Calculated properties

Calculations on Li2TeIBr5 in Cm (+2% uniaxial strain along [100]) with optB88-vdW yield a lowest q = 0 optical phonon frequency ν_opt (minus sign if imaginary) of 56.78 1/cm. With GGA-PBEsol, we obtain for K6OSI2 in Fm-3m a lowest q = 0 optical phonon frequency ν_opt (minus sign if imaginary) of -31.66 1/cm, a mean electronic dielectric constant ε∞ of 3.195, a n∞ (orientational average) of 1.788 and a linear birefringence (e-ray index minus o-ray index) of 0.000.